Calculated properties

Formula	Case	Theory	Result
an isolated pair of neutral Si and P atoms	lowest electronic state found	scalar-relativistic r²SCAN	ε_HOMO(R = 0.9 Å) -3.81 eV; ε_HOMO(R = 1 Å) -3.91 eV; ε_HOMO(R = 1.1 Å) -4.29 eV; ε_HOMO(R = 1.2 Å) -4.87 eV; ε_HOMO(R = 1.3 Å) -5.49 eV; ε_HOMO(R = 1.4 Å) -6.01 eV
Ca–Xe pair (neutral atoms, isolated)	energetically lowest electronic state obtained	scalar-relativistic r²SCAN	ε_HOMO(R = 3.25 Å) -3.36 eV; ε_HOMO(R = 3.5 Å) -3.48 eV; ε_HOMO(R = 3.75 Å) -3.58 eV; ε_HOMO(R = 4 Å) -3.66 eV; ε_HOMO(R = 4.4 Å) -3.75 eV
H–Rh pair (neutral atoms, isolated)	energetically lowest electronic state obtained	scalar-relativistic r²SCAN	ε_HOMO(R = 0.25 Å) -3.38 eV; ε_HOMO(R = 0.3 Å) -4.81 eV; ε_HOMO(R = 0.35 Å) -4.82 eV; ε_HOMO(R = 0.4 Å) -4.84 eV; ε_HOMO(R = 0.45 Å) -4.86 eV; ε_HOMO(R = 0.5 Å) -4.89 eV
O–La pair (neutral atoms, isolated)	energetically lowest electronic state obtained	scalar-relativistic r²SCAN	ε_HOMO(R = 0.6 Å) -3.49 eV; ε_HOMO(R = 0.7 Å) -3.29 eV; ε_HOMO(R = 0.8 Å) -2.87 eV; ε_HOMO(R = 0.9 Å) -2.45 eV; ε_HOMO(R = 1 Å) -2.40 eV; ε_HOMO(R = 1.1 Å) -2.41 eV
an isolated pair of neutral Be and Ga atoms	lowest electronic state found	scalar-relativistic r²SCAN	ε_HOMO(R = 0.1 Å) -7.09 eV; ε_HOMO(R = 0.125 Å) -6.95 eV; ε_HOMO(R = 0.15 Å) -6.74 eV; ε_HOMO(R = 0.2 Å) -6.44 eV; ε_HOMO(R = 0.25 Å) -6.35 eV; ε_HOMO(R = 0.3 Å) -6.34 eV
Li–Sr pair (neutral atoms, isolated)	energetically lowest electronic state obtained	scalar-relativistic r²SCAN	ε_HOMO(R = 0.8 Å) -2.86 eV; ε_HOMO(R = 0.9 Å) -2.76 eV; ε_HOMO(R = 1 Å) -2.72 eV; ε_HOMO(R = 1.1 Å) -2.72 eV; ε_HOMO(R = 1.2 Å) -2.73 eV; ε_HOMO(R = 1.3 Å) -2.75 eV
Ge–W pair (neutral atoms, isolated)	energetically lowest electronic state obtained	scalar-relativistic r²SCAN	ε_HOMO(R = 0.8 Å) -5.20 eV; ε_HOMO(R = 0.9 Å) -4.46 eV; ε_HOMO(R = 1 Å) -3.85 eV; ε_HOMO(R = 1.1 Å) -4.72 eV; ε_HOMO(R = 1.2 Å) -3.97 eV; ε_HOMO(R = 1.3 Å) -4.22 eV
Rh–Sb pair (neutral atoms, isolated)	energetically lowest electronic state obtained	scalar-relativistic r²SCAN	ε_HOMO(R = 1.4 Å) -4.18 eV; ε_HOMO(R = 1.5 Å) -4.27 eV; ε_HOMO(R = 1.6 Å) -4.45 eV; ε_HOMO(R = 1.8 Å) -4.57 eV; ε_HOMO(R = 2 Å) -4.57 eV; ε_HOMO(R = 2.2 Å) -4.57 eV
an isolated pair of neutral Ga and Ag atoms	lowest electronic state found	scalar-relativistic r²SCAN	ε_HOMO(R = 2.2 Å) -4.49 eV
isolated neutral Pd–Pd atom pair	energetically lowest electronic state obtained	scalar-relativistic r²SCAN	ε_HOMO(R = 2.4 Å) -4.79 eV
an isolated pair of neutral C and P atoms	lowest electronic state found	scalar-relativistic r²SCAN	ε_HOMO(R = 0.3 Å) -2.57 eV; ε_HOMO(R = 0.35 Å) -2.78 eV; ε_HOMO(R = 0.4 Å) -2.80 eV; ε_HOMO(R = 0.45 Å) -2.76 eV; ε_HOMO(R = 0.5 Å) -2.72 eV; ε_HOMO(R = 0.6 Å) -2.64 eV
an isolated pair of neutral Rh and Os atoms	lowest electronic state found	scalar-relativistic r²SCAN	ε_HOMO(R = 1.5 Å) -4.03 eV; ε_HOMO(R = 1.6 Å) -4.10 eV; ε_HOMO(R = 1.8 Å) -4.56 eV; ε_HOMO(R = 2 Å) -4.60 eV; ε_HOMO(R = 2.2 Å) -4.71 eV
Al–In pair (neutral atoms, isolated)	energetically lowest electronic state obtained	scalar-relativistic r²SCAN	ε_HOMO(R = 0.2 Å) -4.49 eV; ε_HOMO(R = 0.25 Å) -5.07 eV; ε_HOMO(R = 0.3 Å) -5.87 eV; ε_HOMO(R = 0.35 Å) -7.36 eV; ε_HOMO(R = 0.4 Å) -6.99 eV; ε_HOMO(R = 0.45 Å) -6.43 eV
an isolated pair of neutral Ag and Hg atoms	lowest electronic state found	scalar-relativistic r²SCAN	ε_HOMO(R = 0.9 Å) -5.57 eV; ε_HOMO(R = 1 Å) -6.29 eV; ε_HOMO(R = 1.1 Å) -5.54 eV; ε_HOMO(R = 1.2 Å) -5.52 eV; ε_HOMO(R = 1.3 Å) -4.27 eV; ε_HOMO(R = 1.4 Å) -3.58 eV
Li–S pair (neutral atoms, isolated)	energetically lowest electronic state obtained	scalar-relativistic r²SCAN	ε_HOMO(R = 0.6 Å) -5.01 eV; ε_HOMO(R = 0.7 Å) -4.60 eV; ε_HOMO(R = 0.8 Å) -4.33 eV; ε_HOMO(R = 0.9 Å) -4.15 eV; ε_HOMO(R = 1 Å) -4.15 eV; ε_HOMO(R = 1.1 Å) -4.78 eV
O–Ba pair (neutral atoms, isolated)	energetically lowest electronic state obtained	scalar-relativistic r²SCAN	ε_HOMO(R = 0.2 Å) -2.82 eV; ε_HOMO(R = 0.25 Å) -2.05 eV; ε_HOMO(R = 0.3 Å) -3.59 eV; ε_HOMO(R = 0.35 Å) -1.03 eV; ε_HOMO(R = 0.4 Å) -2.41 eV; ε_HOMO(R = 0.45 Å) -2.30 eV
As–Pt pair (neutral atoms, isolated)	energetically lowest electronic state obtained	scalar-relativistic r²SCAN	ε_HOMO(R = 0.8 Å) -4.87 eV; ε_HOMO(R = 0.9 Å) -4.99 eV; ε_HOMO(R = 1 Å) -4.97 eV; ε_HOMO(R = 1.1 Å) -5.05 eV; ε_HOMO(R = 1.2 Å) -4.54 eV; ε_HOMO(R = 1.3 Å) -4.40 eV
Cl–Tl pair (neutral atoms, isolated)	energetically lowest electronic state obtained	scalar-relativistic r²SCAN	ε_HOMO(R = 0.7 Å) -3.59 eV; ε_HOMO(R = 0.8 Å) -3.50 eV; ε_HOMO(R = 0.9 Å) -3.62 eV; ε_HOMO(R = 1 Å) -3.79 eV; ε_HOMO(R = 1.1 Å) -3.91 eV; ε_HOMO(R = 1.2 Å) -4.01 eV
Kr–Cs pair (neutral atoms, isolated)	energetically lowest electronic state obtained	scalar-relativistic r²SCAN	ε_HOMO(R = 0.7 Å) -2.97 eV; ε_HOMO(R = 0.8 Å) -2.61 eV; ε_HOMO(R = 0.9 Å) -2.32 eV; ε_HOMO(R = 1 Å) -2.01 eV; ε_HOMO(R = 1.1 Å) -2.70 eV; ε_HOMO(R = 1.2 Å) -2.86 eV
an isolated pair of neutral C and Si atoms	lowest electronic state found	scalar-relativistic r²SCAN	ε_HOMO(R = 0.7 Å) -6.89 eV; ε_HOMO(R = 0.8 Å) -7.04 eV; ε_HOMO(R = 0.9 Å) -7.24 eV; ε_HOMO(R = 1 Å) -7.49 eV; ε_HOMO(R = 1.1 Å) -7.82 eV; ε_HOMO(R = 1.2 Å) -7.41 eV
Mg–Al pair (neutral atoms, isolated)	energetically lowest electronic state obtained	scalar-relativistic r²SCAN	ε_HOMO(R = 0.8 Å) -4.99 eV; ε_HOMO(R = 0.9 Å) -5.04 eV; ε_HOMO(R = 1 Å) -5.04 eV; ε_HOMO(R = 1.1 Å) -5.02 eV; ε_HOMO(R = 1.2 Å) -4.99 eV; ε_HOMO(R = 1.3 Å) -4.99 eV
an isolated pair of neutral Ni and Au atoms	lowest electronic state found	scalar-relativistic r²SCAN	ε_HOMO(R = 1.4 Å) -4.07 eV; ε_HOMO(R = 1.5 Å) -3.98 eV; ε_HOMO(R = 1.6 Å) -4.07 eV; ε_HOMO(R = 1.8 Å) -4.04 eV; ε_HOMO(R = 2 Å) -4.09 eV; ε_HOMO(R = 2.2 Å) -4.51 eV
isolated neutral Br–Br atom pair	energetically lowest electronic state obtained	scalar-relativistic r²SCAN	ε_HOMO(R = 0.7 Å) -3.61 eV; ε_HOMO(R = 0.8 Å) -3.73 eV; ε_HOMO(R = 0.9 Å) -3.87 eV; ε_HOMO(R = 1 Å) -4.02 eV; ε_HOMO(R = 1.1 Å) -4.19 eV; ε_HOMO(R = 1.2 Å) -4.38 eV
an isolated pair of neutral Ne and Cl atoms	lowest electronic state found	scalar-relativistic r²SCAN	ε_HOMO(R = 2.6 Å) -8.36 eV; ε_HOMO(R = 2.8 Å) -8.40 eV
Be–Sc pair (neutral atoms, isolated)	energetically lowest electronic state obtained	scalar-relativistic r²SCAN	ε_HOMO(R = 1.3 Å) -4.13 eV; ε_HOMO(R = 1.4 Å) -3.99 eV; ε_HOMO(R = 1.5 Å) -3.69 eV; ε_HOMO(R = 1.6 Å) -3.48 eV; ε_HOMO(R = 1.8 Å) -3.40 eV; ε_HOMO(R = 2 Å) -3.63 eV
Cr–Bi pair (neutral atoms, isolated)	energetically lowest electronic state obtained	scalar-relativistic r²SCAN	ε_HOMO(R = 0.7 Å) -4.00 eV; ε_HOMO(R = 0.8 Å) -3.98 eV; ε_HOMO(R = 0.9 Å) -3.84 eV; ε_HOMO(R = 1 Å) -5.01 eV; ε_HOMO(R = 1.1 Å) -4.55 eV; ε_HOMO(R = 1.2 Å) -4.72 eV
Ti–Lu pair (neutral atoms, isolated)	energetically lowest electronic state obtained	scalar-relativistic r²SCAN	ε_HOMO(R = 0.7 Å) -4.38 eV; ε_HOMO(R = 0.8 Å) -4.90 eV; ε_HOMO(R = 0.9 Å) -4.04 eV; ε_HOMO(R = 1 Å) -3.81 eV; ε_HOMO(R = 1.1 Å) -3.59 eV; ε_HOMO(R = 1.2 Å) -2.86 eV
an isolated pair of neutral Zr and Cs atoms	lowest electronic state found	scalar-relativistic r²SCAN	ε_HOMO(R = 0.8 Å) -2.65 eV; ε_HOMO(R = 0.9 Å) -3.53 eV; ε_HOMO(R = 1 Å) -3.83 eV; ε_HOMO(R = 1.1 Å) -4.05 eV; ε_HOMO(R = 1.2 Å) -3.71 eV; ε_HOMO(R = 1.3 Å) -4.29 eV
an isolated pair of neutral Ag and Sb atoms	lowest electronic state found	scalar-relativistic r²SCAN	ε_HOMO(R = 0.35 Å) -4.04 eV; ε_HOMO(R = 0.4 Å) -4.85 eV; ε_HOMO(R = 0.45 Å) -5.23 eV; ε_HOMO(R = 0.5 Å) -6.14 eV; ε_HOMO(R = 0.6 Å) -4.58 eV; ε_HOMO(R = 0.7 Å) -4.02 eV